First-principles data

Crystal; Symmetry; experiment; Functional; Result
C10H26Co3N4O20P4; #2; -; r²SCAN+U+rVV10; "T_Curie 1.4 K; magnetic ordering temperature in the mean-field approximation 6.7 K; TCW -3.2 K; spin-wave bandwidth 1.5 meV"
TiLaSi2O7; #5; -; r²SCAN+U; "T_Curie 1.5 K; magnetic ordering temperature in the mean-field approximation 2.1 K; TCW 2.1 K; spin-wave bandwidth 1.7 meV; magnon stiffness 5.1 meV Å²; exchange constant A 0.02 pJ/m"
IrF4; #19; -; r2SCAN meta-GGA; "T_Curie 22 K; magnetic ordering temperature in the mean-field approximation 42 K; TCW 42 K; spin-wave bandwidth 48 meV; magnon stiffness 24 meV Å²; exchange constant A 0.15 pJ/m"
SrIrF6; C2/m; -; r2SCAN meta-GGA; "T_Curie 1.7 K; magnetic ordering temperature in the mean-field approximation 2.4 K; TCW 2.4 K; spin-wave bandwidth 2.8 meV; magnon stiffness 4.2 meV Å²; exchange constant A 0.02 pJ/m"
Ir2Ni3; #166; -; r2SCAN meta-GGA; "T_Curie 635 K; magnetic ordering temperature in the mean-field approximation 850 K; TCW 823 K; spin-wave bandwidth 808 meV"
Cr2CdSeS3; #44; -; r2SCAN meta-GGA; "T_Curie 129 K; magnetic ordering temperature in the mean-field approximation 255 K; TCW 254 K; spin-wave bandwidth 69 meV; magnon stiffness 46 meV Å²; exchange constant A 0.79 pJ/m"
PtCuLa2O6; #14; -; r²SCAN+U; "T_Curie 24 K; magnetic ordering temperature in the mean-field approximation 29 K; TCW 29 K; spin-wave bandwidth 24 meV; magnon stiffness 111 meV Å²; exchange constant A 0.35 pJ/m"
Cr4InAgSe8; #216; Ag0.5In0.5Cr2Se4 (alloy): Curie temperature 50 K; r2SCAN meta-GGA; "T_Curie 190 K; magnetic ordering temperature in the mean-field approximation 355 K; TCW 355 K; spin-wave bandwidth 82 meV; magnon stiffness 112 meV Å²; exchange constant A 1.7 pJ/m"
MgGaF6; Fm-3m; -; r2SCAN meta-GGA; "T_Curie 117 K; magnetic ordering temperature in the mean-field approximation 172 K; TCW 172 K; spin-wave bandwidth 803 meV"
Sc2RhAl3; P63/mmc; -; r2SCAN meta-GGA; "T_Curie 28 K; magnetic ordering temperature in the mean-field approximation 45 K; TCW 45 K; spin-wave bandwidth 239 meV"
SnInCo2O6; #146; -; r²SCAN+U; "T_Curie 65 K; magnetic ordering temperature in the mean-field approximation 80 K; TCW 80 K; spin-wave bandwidth 27 meV; magnon stiffness 82 meV Å²; exchange constant A 0.90 pJ/m"
CoZnMgF6; #163; -; r²SCAN+U; "T_Curie 0.29 K; magnetic ordering temperature in the mean-field approximation 0.36 K; TCW 0.36 K; spin-wave bandwidth 0.084 meV; magnon stiffness 0.29 meV Å²; exchange constant A 0.00 pJ/m"